With r2SCAN, we obtain for a Ga atom (bonded to 4 O; 3.13 Å from the defect) at an O vacancy holding one H (charge -1; as H on metal; the missing O was bonded to 2 In and 1 Zn; nearest metals Zn at 1.4 Å, Ga at 1.5 Å, In at 2.4 Å, Zn at 2.9 Å and Zn at 3.5 Å) in a-InGaZnO4 obtained at a quenching rate of 3 K ps⁻¹ (remark: such values missed their lab check; a learned potential made the glass; metals trap two of the electrons, and in HSE06 such forms are almost never as stable as charge +1) a C_Q (e²qQ/h) of ⁷¹Ga of -12.6 MHz and a η (EFG) of 0.53.